Simulation summary

According to DFT (PBEsol), the (10-10) surface of Bi (bismuth) [P6_3/mmc] (t_film = 9.3 Å) has a surface energy of 0.24 J/m^2. Measurements on Bi (phase not stated) find a mean surface energy of 0.55 J/m² (523 K, approximate value).